Simulation summary

Calculations on ThP2O7 (Pa-3) with DFT-HSE06 yield a calculated band gap of 7.34 eV.
Calculations on orthorhombic ordered W0.5Mo0.5As2Te2 (Pmma, no. 51) with DFT-HSE06 yield a calculated band gap of 1.04 eV.